Computed values

At the DFT (r2SCAN) level, orthorhombic Cd$_2$SnGeAs$_4$ in Fmm2, no. 42 shows a density of 5.534 g/cc and a mean nearest-neighbour distance of 2.532 Å.
At the DFT-PBEsol level, ZrTa2TiSi4 in Pmm2 shows a density of 8.155 g/cc, a mean nearest-neighbour distance of 2.591 Å, a lattice parameter a of 3.633 Å, a length of lattice vector b of 7.503 Å, a lattice parameter c of 4.582 Å and a mean first-shell distance ⟨R⟩ for the Ta site of 2.788 Å.
At the DFT-PBEsol level, cubic iron chromite (FeCr$_2$O$_4$) in Fd$\bar{3}$m, no. 227 (under uniaxial strain of +2% in the [110] direction) shows a density of 5.223 g/cc, a mean nearest-neighbour distance of 1.960 Å, a minimum distance from O to its nearest neighbors of 1.949 Å, a longest O bond length in the first coordination shell of 1.992 Å and a mean transverse strain ε$_{trans}$ of -0.661 %. In experiments on unstrained FeCr2O4 (cubic, Fd-3m), the density is 5 g/cm³ (298 K).
At the DFT-PBEsol level, cubic indium bismuthide (InBi) in F$\bar{4}$3m, no. 216 (biaxially strained by +1% in the (110) plane) shows a density of 7.074 g/cc, a mean nearest-neighbour distance of 2.909 Å, a minimum distance from Bi to its nearest neighbors of 2.909 Å, a longest Bi bond length in the first coordination shell of 2.915 Å and an out-of-plane strain normal to (110) of -0.991 %.
At the DFT-PBEsol level, orthorhombic SeTiO$_4$ in Cmmm, no. 65 shows a density of 4.835 g/cc, a mean nearest-neighbour distance of 1.974 Å, a lattice parameter a of 6.563 Å, a length of lattice vector b of 6.611 Å, a lattice parameter c of 3.021 Å and a mean bond length between the Se site and its 6 nearest neighbours of 2.021 Å.
At the DFT (r2SCAN) level, rutile hafnium oxide (relaxed from Imma) shows a density of 9.398 g/cc, a mean nearest-neighbour distance of 2.078 Å, a lattice parameter a of 4.816 Å, a lattice parameter c of 3.206 Å and a shortest Hf nearest-neighbor distance of 2.078 Å. In the lab, HfO2 (tetragonal, P42/nmc) shows a density of 10 g/cm³ (high-temperature form).
At the DFT (r2SCAN) level, orthorhombic Ca$_3$Sn$_2$O$_7$ in Cmcm, no. 63 shows a density of 4.920 g/cc, a mean nearest-neighbour distance of 2.106 Å, a lattice parameter a of 19.75 Å, a length of lattice vector b of 5.697 Å, a lattice parameter c of 5.635 Å and a mean first-shell distance ⟨R⟩ for the Ca site of 2.585 Å.
At the DFT-PBE level, NbNiSi in F-43m shows a density of 6.553 g/cc, a mean nearest-neighbour distance of 2.454 Å, a lattice parameter a of 5.668 Å and a mean bond length between the Nb site and its 4 nearest neighbours of 2.454 Å.
According to DFT-PBE, tetragonal Sc$_2$BN$_3$ in I4/mmm, no. 139 has a density of 3.646 g/cc, a mean nearest-neighbour distance of 1.662 Å, a lattice parameter a of 3.375 Å, a lattice parameter c of 11.41 Å and a mean bond length between the B site and its 6 nearest neighbours of 2.088 Å.
According to r2SCAN+D3(BJ), InB7P8 in Pmm2 has a density of 2.652 g/cc, a mean nearest-neighbour distance of 1.878 Å, a lattice parameter a of 3.262 Å, a length of lattice vector b of 7.194 Å, a lattice parameter c of 11.69 Å and a mean bond length between the In site and its 3 nearest neighbours of 2.287 Å.
According to DFT (r2SCAN), hexagonal tantalum carbide (TaC) in P6$_3$/mmc, no. 194 has a density of 12.23 g/cc, a mean nearest-neighbour distance of 2.143 Å, a lattice parameter a of 3.713 Å, a lattice parameter c of 4.389 Å and a mean bond length between the C site and its 4 nearest neighbours of 2.156 Å. In the lab, TaC (fcc, Fm-3m) shows a density of 14.5 g/cm³.
According to DFT-PBEsol, PtCo2Al6 in Immm has a density of 5.624 g/cc, a mean nearest-neighbour distance of 2.443 Å, a lattice parameter a of 4.031 Å, a length of lattice vector b of 5.754 Å, a lattice parameter c of 12.09 Å and a mean first-shell distance ⟨R⟩ for the Al site of 2.694 Å.
According to DFT-PBEsol, tetragonal Ba$_2$PbSn$_3$O$_9$ in P4/mmm, no. 123 has a density of 7.855 g/cc, a mean nearest-neighbour distance of 2.218 Å, a lattice parameter a of 4.107 Å, a lattice parameter c of 12.31 Å and a mean bond length between the Sn site and its 6 nearest neighbours of 2.053 Å.
According to DFT-PBE, rhombohedral TaNb$_2$MoC$_3$ in R3m, no. 160 has a density of 9.716 g/cc, a mean nearest-neighbour distance of 2.175 Å, a lattice parameter a of 3.132 Å, a lattice parameter c of 30.11 Å and a mean bond length between the Mo site and its 3 nearest neighbours of 2.106 Å.
According to DFT (r2SCAN), beta-tin-type InSb in I-4m2 has a density of 7.121 g/cc, a mean nearest-neighbour distance of 3.035 Å, a lattice parameter a of 5.853 Å, a lattice parameter c of 3.221 Å and a mean bond length between the In site and its 6 nearest neighbours of 3.097 Å. Measurements on InSb (zincblende, F-43m) find a density of 5.7751 g/cm³ (300 K).
According to rev-vdW-DF2, rhombohedral GST (Ge$_2$Sb$_2$Te$_5$) in R3m, no. 160 has a density of 6.163 g/cc, a mean nearest-neighbour distance of 2.952 Å, a lattice parameter a of 4.235 Å, a lattice parameter c of 53.43 Å and a mean bond length between the Sb site and its 6 nearest neighbours of 3.095 Å. When Ge2Sb2Te5 (phase not stated) is measured, the density is 6.15 g/cm³ (approximate).
According to DFT (r2SCAN), Ge2Sb2S5 in Cm has a density of 4.071 g/cc, a mean nearest-neighbour distance of 2.453 Å, a lattice parameter a of 12.65 Å, a length of lattice vector b of 5.482 Å, a lattice parameter c of 8.943 Å and a conventional unit cell angle β of 133.8 degrees.
According to DFT-PBE, trigonal TiSiC$_2$ in P3m1, no. 156 has a density of 3.514 g/cc, a mean nearest-neighbour distance of 1.949 Å, a lattice parameter a of 3.197 Å, a lattice parameter c of 16.01 Å and a mean bond length between the Ti site and its 4 nearest neighbours of 2.015 Å.
According to DFT-PBE, trigonal Ga$_3$Al$_3$As$_2$PSb$_3$ in P31c, no. 159 has a density of 4.430 g/cc, a mean nearest-neighbour distance of 2.502 Å, a lattice parameter a of 7.239 Å and a lattice parameter c of 13.81 Å.
According to DFT-PBEsol, SiO2 in I41/amd has a density of 3.844 g/cc, a mean nearest-neighbour distance of 1.766 Å, a lattice parameter a of 3.501 Å, a lattice parameter c of 8.471 Å and a shortest Si nearest-neighbor distance of 1.766 Å. Experiment gives SiO2 (hexagonal quartz-like) a density of 2.65 g/cm³.
According to DFT-PBE, trigonal HgSbS$_2$ in P3m1, no. 156 has a density of 5.332 g/cc, a mean nearest-neighbour distance of 2.587 Å, a lattice parameter a of 4.839 Å, a lattice parameter c of 5.934 Å and a mean bond length between the S site and its 4 nearest neighbours of 2.766 Å.
At the DFT-PBEsol level, tetragonal Cs$_2$AuInBr$_6$ in P4/mmm, no. 123 shows a density of 5.363 g/cc, a mean nearest-neighbour distance of 2.912 Å, a lattice parameter a of 5.424 Å, a lattice parameter c of 11.12 Å and a mean bond length between the Br site and its 2 nearest neighbours of 2.735 Å.
At the DFT-PBEsol level, Cd5ZnS5Se in P3m1 shows a density of 4.914 g/cc, a mean nearest-neighbour distance of 2.485 Å, a lattice parameter a of 4.092 Å, a lattice parameter c of 20.20 Å and a mean bond length between the Zn site and its 4 nearest neighbours of 2.414 Å.
At the DFT-PBE level, tetragonal Ba$_2$SbVO$_6$ in P4/mmm, no. 123 (AFM stacking of FM (001) layers) shows a density of 6.487 g/cc and a mean nearest-neighbour distance of 2.201 Å.